First-principles data

[PBE0-D3(BJ)//ωB97X-D3(BJ)] dissociative electron attachment to gas-phase OsF yielding F⁻ and Os (remark: not checked against measurements; includes a large, rough spin-orbit shift): 0 K thermochemical threshold energy = 1.22 eV
[r2SCAN+rVV10] hydrogenated amorphous silicon carbonitride (SiCN:H) with 21% H (modelled as Si46N32C26H28), reaction Si-H + H2O → Si-OH + H2 of one molecule with one Si-H bond, at one 1.49 Å bond picked for a low transition state, with the attacked Si bonded to 1 H, 1 N and 2 C, and the leaving H to 1 Si, in the product (remark: the glass is a bond-switching model): r(Si_attacked–O_molecule) = 1.69 angstrom
[harmonic transition-state theory on r2SCAN+rVV10//rev-vdW-DF2] the reaction Si2H6* → SiH3SiH2* + H* on Rh(111) precovered with 4.0 Cl per nm², 1.01 nm² cell (remark: the same calculation in rev-vdW-DF2 missed its lab check on clean surfaces' barriers; it may split as it lands; the saddle is mainly another motion than the bond's breaking; the slab's lower magnetic state isn't used): log10 k_f(200 °C) in s⁻¹ = 11.7, log10 k_f(300 °C) in s⁻¹ = 11.7, log10 k_f(400 °C) in s⁻¹ = 11.7
[transition-state theory on RPBE with PBEsol's prefactor] single Mo adatom on Ru(0001) with Cr in a quarter of its top layer (remark: not checked against measurements; the added element's arrangement is assumed): adatom hop rate per path along the easy diffusion direction at 25 °C = 0.12 s⁻¹, adatom hop rate per path along the easy diffusion direction at 100 °C = 59 s⁻¹, adatom hop rate per path along the easy diffusion direction at 250 °C = 71000 s⁻¹, adatom hop rate per path along the easy diffusion direction at 400 °C = 3.6e+06 s⁻¹
[LAK on r2SCAN geometries] melt-quenched amorphous InGaZnO4 (quench rate 3 K/ps), O atom (bonded to 3 Ga; 3.29 Å from the defect) at an O vacancy holding one H (charge -1; as H on metal; the missing O was bonded to 2 In and 1 Zn; nearest metals Zn at 1.4 Å, Ga at 1.5 Å, In at 2.4 Å, Zn at 2.9 Å and Zn at 3.5 Å) (remark: such values missed their lab check; a learned potential made the glass; metals trap two of the electrons, and in HSE06 such forms are almost never as stable as charge +1): NQCC C_Q for ¹⁷O = 4.66 MHz
[HSE06 at r2SCAN's lattice] α-quartz SiO2, K_i–C_O complex, charge -1, C1 symmetry, local vibrational mode: the only one, in a phonon gap (remark: its lab check passed, but had no case like this): harmonic vibrational frequency = 1041 cm^-1
[r2SCAN+rVV10] hydrogen-terminated Si(001) 2×1 surface, band of the wag of BH2 bonded to two Si (mixed with the antisymmetric Si-B stretch of BH2 bonded to two Si; bend of SiH bonded to B and two Si; one mode per cell) at the reacting site after the step BH3(g) + H* → BH2* + H2(g) (at a surface Si atom), 2.4 nm² supercell (remark: not checked against measurements; this method's intensities are noisy on Si and Ge, and weak ones by twofold or more; the product may have lower forms): out-of-plane IR intensity per cell = 10 km/mol
[ωB97M-V//r2SCAN+rVV10] atomic N adsorbed on hydroxylated anatase TiO2(001), with 4.7 terminal OH per nm², coverage of 0.78 nm⁻² (remark: not checked against measurements; the real surface's reconstruction is left out; at best metastable, as a reacted form is lower in r2SCAN+rVV10; a bond of the surface opens): electronic adsorption energy ΔE_ads, exothermic negative = -1.12 eV, adsorption energy E_ads, with ½ E(N2) as the adsorbate reference = 3.89 eV
[RPBE//r2SCAN+rVV10] rearranged form of bare β-Si3N4(0001), after replacing 2 N by 3 O at 0.7 places per nm², surface unit cell of 1.50 nm²: shift of the vacuum level from the unmodified surface, relative to the potential deep in the slab = 0.06 eV
[ωB97X-D3(BJ)] SiCl(CH3)3 + Si2H6 → SiH(CH3)3 + SiH3SiH2Cl (gas-phase ligand exchange): Δ_rS(298 K, 1 bar) = 16.6 J/(mol K), ΔZPE of reaction = 2.3 kJ mol⁻¹
[B3LYP-D4/C-PCM] first transition state in the aqueous cleavage of the Ga-O bond of [Ga(OH)3-OSi(OH)3]⁻ (a cluster model of a silicate of Ga) by H3PO4, 3 further explicit waters, etchant at 1 mol/L, a path on which the metal first binds the new group; at this point: Ga-O forms: internuclear distance of the scissile Ga–O bond to the leaving group = 1.849 angstrom, magnitude of the imaginary vibrational frequency = 70 cm^-1, d(Ga–O) of the forming bond = 2.867 angstrom, ∠(forming bond, bond to LG) = 81 degrees
[ωB97M-V/SMD//B3LYP-D4] first intermediate in the aqueous cleavage of the Sn-O bond of Sn(OH)3-OIn(OH)2(H2O) (a cluster model of an oxide of In, Ga, Zn or Sn, such as IGZO or ITO) by H3PO4, 3 further explicit waters, etchant at 1 mol/L, a path on which the metal first binds the new group; at this point: with the bond whole and a new group other than water on the metal: Sn-O Wiberg bond order (bond to the leaving group) = 0.43, IAO-derived charge of the tin center = 1.96 e, intrinsic atomic orbital (IAO) charge of the departing oxygen = -0.88 e
[HSE06 on r2SCAN+rVV10 geometries] polar orthorhombic (Pca21) Hf0.5Zr0.5O2 with Gd on 12.5% of the cation sites and Ta on 12.5% of the cation sites, stress-free, one quasi-random Hf12Zr12Gd4Ta4O64 cell, uniform polarization reversal with oxygen crossing the cation planes, through Pbcm (remark: not checked against measurements): energy barrier to polarisation reversal, ΔE_b = 156.2 meV per formula unit
[PBEsol (partly with r2SCAN force constants) + T-matrix] C (space group Fd-3m), interstitial Si, neutral, 2 unpaired electrons (remark: not checked against measurements; leaves out scattering by the defect's spin or reorientation; from a small supercell, whose images affect the defect strongly): phonon-scattering resonance frequency f_res = 7.5 THz
[r2SCAN-D4//ωB97X-D3(BJ)] the gas-phase dissociation AlMe2Ph → AlMePh + CH3 (remark: not checked against measurements): 0 K bond dissociation energy = 3.30 eV
[r2SCAN meta-GGA] MoSi2 (space group I4/mmm), free-standing 0.45 nm thick (110) film, 2 atomic layers, 300 K, current along [1-10] (remark: not checked against measurements): ballistic conductance normalised to width = 3.99 G₀/nm, area-normalized ballistic conductance = 0.683 ×10¹⁵ S/m², specific ballistic conductance (G/A) divided by its bulk value = 6.07, electrical conductivity normalized to the bulk value for the same constant relaxation time = 5.00